DFT results

Calculations on an O atom (neighbours Ga at 1.85 Å (which has 3 O), In at 2.05 Å (5 O), In at 2.15 Å (5 O); 2.79 Å from the defect) at an O vacancy (charge +1; the missing O was bonded to 1 Ga and 3 Zn; nearest metals Ga at 1.8 Å, Zn at 2.5 Å, Zn at 2.5 Å, Zn at 2.7 Å and Zn at 3.7 Å) in InGaZnO₄ (amorphous, low density, 5.24 g/cm³) with DFT-r2SCAN (remark: not checked against measurements; a learned potential made the glass; this form is never the stable one in HSE06) yield a one-third of the trace of the ¹⁷O hyperfine tensor of -67.4 MHz, a ¹⁷O hyperfine tensor eigenvalue closest to zero of -53.8 MHz, a principal ¹⁷O HFCC (middle in magnitude) of -54.5 MHz and a ¹⁷O hyperfine principal value (largest in magnitude) of -94.0 MHz. With DFT-r2SCAN, we obtain for an O atom (neighbours Ga at 1.84 Å (which has 4 O), Ga at 1.87 Å (5 O), Ga at 1.96 Å (3 O); 2.93 Å from the defect) at an O vacancy holding one H (charge 0; as H on metal; the missing O was bonded to 3 Ga; nearest metals Ga at 1.8 Å, Ga at 2.0 Å, Ga at 2.1 Å, Ga at 3.2 Å and Ga at 3.4 Å) in amorphous Ga-Zn oxide (Ga:Zn = 5:1) (remark: not checked against measurements; a learned potential made the glass; it may ionize in a larger cell; this form is never the stable one in HSE06) a one-third of the trace of the ¹⁷O hyperfine tensor of -131 MHz, a ¹⁷O hyperfine tensor eigenvalue closest to zero of -124 MHz, a principal ¹⁷O HFCC (middle in magnitude) of -125 MHz and a ¹⁷O hyperfine principal value (largest in magnitude) of -144 MHz. Calculations on an O atom (neighbours Zn at 1.91 Å (which has 4 O), Zn at 1.94 Å (4 O), Zn at 1.95 Å (3 O), Zn at 2.09 Å (4 O); 3.51 Å from the defect) at an O vacancy (charge +1; the missing O was bonded to 4 Zn; nearest metals Zn at 1.9 Å, Zn at 2.1 Å, Zn at 2.3 Å, Zn at 3.1 Å and In at 3.5 Å) in amorphous oxide with a metal composition of In:Ga:Zn = 1:1:4 with HSE06 on r2SCAN geometries (remark: not checked against measurements; a learned potential made the glass; this form is never the stable one in HSE06) yield a one-third of the trace of the ¹⁷O hyperfine tensor of -32.3 MHz, a ¹⁷O hyperfine tensor eigenvalue closest to zero of -24.9 MHz, a principal ¹⁷O HFCC (middle in magnitude) of -25.1 MHz and a ¹⁷O hyperfine principal value (largest in magnitude) of -46.9 MHz.